First-principles data

zinc-blende ZnS, nitrogen interstitial, in the growth that favours it most, with chemical potentials relative to the elements of -1.03 eV for N; r2SCAN with HSE06 band edges (remark: a lower state may be missing; an unsure finite-size correction; not checked against measurements); defect formation energy of the +3 charge state for EF at the valence band edge 4.43 eV; defect formation energy of the -3 charge state for EF at the valence band edge 14.62 eV
β-Si3N4(0001) surface terminated with 6.0 NH2 and 6.0 NH per nm², those unreacted N-H bonds that were held in place (14 per cell) around the step N-H* + N-Hf(NH2)3* → (N)2Hf(NH2)2* + NH3 (earlier: HfCl4 binds at N-H and loses Cl as HCl, then NH3 replaces the grafted group's Cl with NH2, releasing HCl (three times)), 1.5 nm² cell; finite-field PBEsol (remark: not checked against measurements; the product may have lower forms; each bond is taken as a local mode); total integrated IR intensity of their stretching bands after the step (out-of-plane polarization) 97 km/mol